[r2SCAN meta-GGA] Y3AsP2 (space group I4/mmm): optical reflectivity R at 450 nm = 34 %, optical reflectivity R at 550 nm = 35 %, optical reflectivity R at 633 nm = 37 %, optical reflectivity R at 650 nm = 37 %
[r2SCAN meta-GGA] ScMnPd₂ (space group Fm3̄m, No. 225): optical reflectivity R at 450 nm = 34 %, optical reflectivity R at 550 nm = 34 %, optical reflectivity R at 633 nm = 37 %, optical reflectivity R at 650 nm = 43 %
[r2SCAN meta-GGA] NiSbTe (space group P2₁/c, No. 14): optical reflectivity R at 450 nm = 57 %, optical reflectivity R at 550 nm = 57 %, optical reflectivity R at 633 nm = 56 %, optical reflectivity R at 650 nm = 56 %
[r2SCAN meta-GGA] Ta₁₂Cr (space group R3̄m, No. 166): optical reflectivity R at 450 nm = 56 %, optical reflectivity R at 550 nm = 60 %, optical reflectivity R at 633 nm = 63 %, optical reflectivity R at 650 nm = 63 %